DFT results

| formula | space group | system | theory | remark | result |
|---|---|---|---|---|---|
| beta-Si3N4 | - | rhodium dopant on a silicon site (RhSi), net spin 1 μB at charge -4 and 0 μB at charge -5 | r2SCAN | an unsure charge correction; this method missed its lab check | (4-/5-) thermodynamic transition level above the valence band edge 4.89 eV; (4-/5-) thermodynamic transition level below the conduction band edge 0.10 eV |
| cubic Y2O3 | - | phosphorus dopant on an oxygen site (PO) | G0W0 from r²SCAN + r²SCAN relaxation energies | the host's gap may be too narrow; not converged with the cell's size; not checked against measurements | (1+/1-) thermodynamic transition level above the valence band edge 3.74 eV |
| c-In2O3 | - | fluorine-nitrogen pair (FO–NO), in its lowest form at each charge | r2SCAN | its two charges lie on unlike sites or axes; not checked against measurements | (1+/0) thermodynamic transition level above the valence band edge 0.71 eV; linear pressure coefficient of ε(+1/0) − E_VBM -4 meV/GPa; pressure coefficient of the (+1/0) transition level relative to the conduction band, as depth below the CBM 37 meV/GPa |
| 4H-SiC | - | indium dopant on a silicon site (InSi), in its lowest form at each charge | DD-r²SCAN | not checked against measurements | acceptor ionization energy (0/1-) 0.63 eV; linear pressure coefficient of ε(0/-1) − E_VBM 2 meV/GPa; pressure coefficient of the (0/-1) transition level relative to the conduction band, as depth below the CBM 1 meV/GPa |
| zinc-blende GaAs | - | platinum dopant on a gallium site (PtGa), net spin 0 μB at charge -1 and 1 μB at charge -2 | HISS | the spin is unsure; this method missed its lab check | (1-/2-) thermodynamic transition level above the valence band edge 1.30 eV; (1-/2-) thermodynamic transition level below the conduction band edge 0.42 eV |
| zinc-blende GaP | F-43m | aluminum at an interstitial site (Al(i)) | r²SCAN with HSE06 band edges | a lower state may be missing; the guest may have taken a host atom's site | (1+/1-) thermodynamic transition level above the valence band edge 2.14 eV; (1+/1-) thermodynamic transition level below the conduction band edge 0.12 eV |
| cross-layer N_TeV_Te complex in suspended monolayer 2H-MoTe2 | - | - | r²SCAN+rVV10 | such values missed their lab check | (1+/0) thermodynamic transition level above the valence band edge 0.33 eV; donor ionization energy (1+/0) 0.85 eV; absolute (+1/0) transition level (vacuum level = 0) -4.75 eV; acceptor ionization energy (0/1-) 0.95 eV; (0/1-) thermodynamic transition level below the conduction band edge 0.22 eV; absolute (0/-1) transition level (vacuum level = 0) -4.13 eV |
| 2H-MoS2 | - | calcium dopant on a molybdenum site (CaMo) | DD-RSH-CAM | the carriers may be the host's own | (1-/2-) thermodynamic transition level above the valence band edge 0.78 eV; (1-/2-) thermodynamic transition level below the conduction band edge 0.68 eV |
| HfSiO4 | I4_1/amd | carbon dopant on an oxygen site (CO) | r²SCAN with HSE06 band edges | an unsure finite-size correction; the host's gap may be too narrow | (6+/4+) thermodynamic transition level above the valence band edge 1.14 eV; (6+/4+) thermodynamic transition level below the conduction band edge 6.10 eV; (4+/0) thermodynamic transition level above the valence band edge 2.63 eV; (4+/0) thermodynamic transition level below the conduction band edge 4.61 eV |
| oxygen interstitial (O_i) in amorphous Ga-Zn oxide with Ga:Zn = 2:1 | - | at a site where it rests at charge 0 as a peroxide ion, with O bonded to Ga at 1.89 Å, Zn at 2.10 Å, and O bonded to Ga at 1.95 Å, Zn at 2.16 Å, Zn at 2.22 Å | r2SCAN | a learned potential made the glass; not checked against measurements, and a related check on crystals missed; one site in one model; includes a lasting rearrangement of the glass | (0/2-) thermodynamic transition level above the valence band edge 0.57 eV |
| Al adatom on free-standing monolayer 2H-WS2 | - | - | r²SCAN+rVV10 + SOC | a shallow level, mostly set by the cell's size; depends on the cell's size; such values missed their lab check | (1+/0) thermodynamic transition level above the valence band edge 1.26 eV; donor ionization energy (1+/0) 0.45 eV; absolute (+1/0) transition level (vacuum level = 0) -4.46 eV |
| h-BN | - | gadolinium dopant on a boron site (GdB) | HSE06 | the host's gap may be too narrow; 4f levels left out | (1+/0) thermodynamic transition level above the valence band edge 0.66 eV; donor ionization energy (1+/0) 4.85 eV; acceptor ionization energy (0/1-) 5.11 eV; (0/1-) thermodynamic transition level below the conduction band edge 0.40 eV |
| monoclinic HfO2 | - | lithium at an interstitial site (Li(i)), net spin 1 μB at charge 0 and 0 μB at charge -1 | DD-r²SCAN | one charge is never the lowest (negative U) | acceptor ionization energy (0/1-) 5.97 eV; (0/1-) thermodynamic transition level below the conduction band edge 0.61 eV |
| interstitial C inside the layer in free-standing monolayer 1T-HfS2 | - | - | r²SCAN+rVV10 + SOC | the same atoms are lower as another defect; such values missed their lab check | acceptor ionization energy (0/1-) 1.98 eV; (0/1-) thermodynamic transition level below the conduction band edge -0.41 eV; absolute (0/-1) transition level (vacuum level = 0) -4.66 eV; (2+/0) thermodynamic transition level above the valence band edge 0.39 eV; (2+/0) thermodynamic transition level below the conduction band edge 1.17 eV; absolute (+2/0) transition level (vacuum level = 0) -6.25 eV |
| O interstitial defect in amorphous InGaZnO4, cooling rate = 270 K/ps | - | at a site where it rests at charge 0 as a peroxide ion, with O bonded to In at 2.17 Å, In at 2.23 Å, In at 2.24 Å, and O bonded to Ga at 1.90 Å, In at 2.25 Å | HSE06 | a learned potential made the glass; not checked against measurements, and a related check on crystals missed; one site in one model | (0/2-) thermodynamic transition level above the valence band edge 1.33 eV |
| free-standing puckered SnS ML with O at one S site | - | - | r²SCAN+rVV10 | the carrier is lower when delocalised; one charge is never the lowest in HSE06 (negative U); an unsure charge correction; such values missed their lab check | (2+/1+) thermodynamic transition level above the valence band edge -0.05 eV; (2+/1+) thermodynamic transition level below the conduction band edge 1.92 eV; absolute (+2/+1) transition level (vacuum level = 0) -5.00 eV |
| Mg-for-In substitution in a freestanding monolayer of InSe | - | - | r²SCAN+rVV10 + SOC | such values missed their lab check | (1+/0) thermodynamic transition level above the valence band edge 0.27 eV; donor ionization energy (1+/0) 1.78 eV; absolute (+1/0) transition level (vacuum level = 0) -5.97 eV; acceptor ionization energy (0/1-) 0.89 eV; (0/1-) thermodynamic transition level below the conduction band edge 1.16 eV; absolute (0/-1) transition level (vacuum level = 0) -5.35 eV |
| P on Se's site in free-standing monolayer 1T-SnSe2 | - | - | r²SCAN+rVV10 + SOC | one charge is never the lowest in HSE06 (negative U); such values missed their lab check | acceptor ionization energy (0/1-) 0.55 eV; (0/1-) thermodynamic transition level below the conduction band edge 0.53 eV; absolute (0/-1) transition level (vacuum level = 0) -5.75 eV |
| tetragonal PbTiO3 | P4mm | interstitial W | G0W0 from r²SCAN + r²SCAN relaxation energies | a lower state may be missing; spin-orbit coupling matters here, and is left out; less sure for a partly filled d or f shell; an unsure finite-size correction; the host's gap is unsure; the guest may have taken a host atom's site; not converged with the cell's size; not checked against measurements | (6+/5+) thermodynamic transition level above the valence band edge 2.16 eV |
| HfZrO4 | P2_1 | carbon dopant on a zirconium site (CZr), an ordered alloy | r²SCAN with HSE06 band edges | the host's gap may be too narrow; the carriers probably lie mostly on the host's atoms | (0/2-) thermodynamic transition level above the valence band edge 4.02 eV; (0/2-) thermodynamic transition level below the conduction band edge 1.69 eV |
| beta-Ga2O3 | - | tellurium dopant on an oxygen site (TeO), on the O site with 3 Ga neighbours at a mean 1.91 Å, net spin 1 μB at charge +3 and 0 μB at charge +2 | HISS | one charge is never the lowest (negative U); this method missed its lab check | (3+/2+) thermodynamic transition level above the valence band edge 1.95 eV; (3+/2+) thermodynamic transition level below the conduction band edge 3.44 eV |
| Mo on Si's site in free-standing monolayer MoSi2N4 | - | - | dielectric-dependent range-separated hybrid r²SCAN | such values missed their lab check | (1+/0) thermodynamic transition level above the valence band edge 0.39 eV; donor ionization energy (1+/0) 2.45 eV; absolute (+1/0) transition level (vacuum level = 0) -5.63 eV; acceptor ionization energy (0/1-) 2.53 eV; (0/1-) thermodynamic transition level below the conduction band edge 0.32 eV; absolute (0/-1) transition level (vacuum level = 0) -3.50 eV |
| YAl3N4 | Cm | phosphorus dopant on an yttrium site (PY), an ordered alloy | r²SCAN with HSE06 band edges | the host's gap may be too narrow | (2+/0) thermodynamic transition level above the valence band edge 3.50 eV; (2+/0) thermodynamic transition level below the conduction band edge 0.21 eV |
| tetragonal BaTiO3 | - | phosphorus dopant on an oxygen site (PO), on the 1b site with 2 Ti neighbours at a mean 2.05 Å | DD-RSH-CAM | the perfect host is probably unstable at 0 K; an unsure finite-size correction; this method missed its lab check | (5+/1-) thermodynamic transition level above the valence band edge 3.17 eV; (5+/1-) thermodynamic transition level below the conduction band edge 1.19 eV |